Simulation summary

Calculations on a hafnium-for-aluminum substitution in tetragonal Pt3Al (P4/mbm, no. 127) (1-in-8 replacement) with r2SCAN+SOC yield a density of states within about 0.4 eV of the Fermi level of 0.535 states/eV per atom.
Calculations on RuPt3 (P4/mmm, no. 123) with DFT (PBEsol) yield a formation energy of -0.02 eV/atom.
Calculations on CdGa4P4S (Cm, no. 8) with SevenNet-l3i5+D3(BJ) (machine-learned potential) yield a volume of 21.0 Å³/atom.
With DFT (r2SCAN), we obtain for a chlorine-for-oxygen substitution (3-fold site) in Na2BiSbO4 (C2, no. 5) (1-in-16 replacement) (remark: doubtful) a substitution energy of 1.75 eV.
With hybrid DFT (HSE06), we obtain for a (110) slab of ZrGeO4 (zirconium germanate) (I41/amd, no. 141) (t_film = 9.5 Å) an ionization potential of 8.90 eV.
Calculations on Co2NiPd2Si10 (Immm, no. 71) with revTPSS (remark: doubtful: it includes the strain energy of another functional's geometry) yield an energy of mixing from Co2Ni3Si10 and Co2Pd3Si10 in the Immm structure of 6.419 meV/atom.
Calculations on a neutral Cl vacancy (next to 6 Cs) in Cs3MnCl5 (I4/mcm) (36-atom cell) with DFT (r2SCAN) yield a mean outward shift of the defect site's first shell of neighbours of 0.128 Å and a largest shift of a host atom of 0.182 Å.
Calculations on a neutral oxygen interstitial defect in Pt5S5Se4Te (P3m1, no. 156) (45-atom host supercell, chemical potentials taken from the elemental phases) with r2SCAN+D3(BJ) yield a formation energy of -1.00 eV.
With HSE03, we obtain for a (101)-oriented ThFe2Ge2 surface (I4/mmm, no. 139) (t_film = 3.8 Å) a work function of 4.54 eV.
With r2SCAN+rVV10+SOC, we obtain for TaRuAu (I4mm, no. 107) a volume of 16.1 Å³/atom.
Calculations on C substituting for N in Sr4N2BrI (R-3m) (1 in 8) with hybrid DFT (HSE06) (remark: doubtful) yield a computed widest gap near the Fermi level of 1.417 eV.
Calculations on neutral antisite magnesium on the rhodium sublattice in MgRh3Zn2O8 (R-3m, no. 166) (28-atom host supercell, chemical potentials taken from the elemental phases) with optB88-vdW (remark: doubtful: it includes the strain energy of another functional's geometry) yield a formation energy of -3.74 eV.
With DFT (r2SCAN), we obtain for a platinum-for-silver substitution (site 1 of 2) in Ag2HgGeTe4 (I-4, no. 82) (1-in-8 replacement) a substitution energy of 0.54 eV.
With r2SCAN+rVV10, we obtain for Na substituting for Ca in CsCaHF2 (P4/mmm) (1 in 6) a substitution energy of 4.56 eV.
With PET-OMat-S (machine-learned potential), we obtain for neutral antisite niobium on the tungsten sublattice in TiNbW2Al12 (Pmmm, no. 47) (32-atom host supercell, chemical potentials taken from the elemental phases) a formation energy of -1.08 eV.
Calculations on CaMnF6 (C2/m, no. 12) with DFT (PBEsol) yield a volume of 15.4 Å³/atom.
Calculations on Ti2Nb2C3 (C2/m, no. 12) with DFT (r2SCAN) yield a lattice constant a of 10.19 Å, a lattice constant b of 3.117 Å, a lattice constant c of 5.384 Å, a density of 6.256 g/cm³, a mean distance to the nearest neighbour of 2.129 Å and a β of the conventional cell of 99.55 °.
Calculations on the (100) surface of Zr4NiGe (I422) (13.0 Å film) with HSEsol yield a computed band gap of 0.00 eV.
Calculations on a gold-for-molybdenum substitution (site 1 of 2) in beta-magnesium molybdate (1-in-4 replacement) with SCAN yield a net spin moment of the cell of 3 μB and a largest spin moment on one atom of 0.700 μB.
Calculations on a sheet of SnFBr (P21/m) (2 layers) with HSEsol yield a computed band gap of 4.20 eV.
With SevenNet-0 (machine-learned potential), we obtain for Pd3AuZn (C2/c, no. 15) a shear modulus (Hill average) of 18.93 GPa, a Young's modulus (Hill average) of 54.60 GPa, a Poisson's ratio (Hill average) of 0.442, a longitudinal speed of sound in a polycrystal of 3.842 km/s, a transverse speed of sound in a polycrystal of 1.239 km/s and an elastic Debye temperature of 167.8 K.
Calculations on a neutral palladium interstitial in Rb2PdSe2 (Immm, no. 71) (35-atom host supercell, chemical potentials taken from the elemental phases) with r2SCAN+D3(BJ)-ATM yield a formation energy of 1.48 eV.
With DD-RSH-CAM, we obtain for Sc substituting for Nb in ilmenite-type LiNbO3 (R-3) (1 in 8) a computed widest gap near the Fermi level of 3.429 eV, a computed gap between filled and empty levels of 0.000 eV, a net spin moment of the cell of 2 μB and a largest spin moment on one atom of 0.621 μB. As measured, undoped LiNbO3 (trigonal, R3c) has a band gap of 4.2 eV (single crystal).
Calculations on Ag5Sn (R32) with rev-vdW-DF2 yield a volume of 18.7 Å³/atom.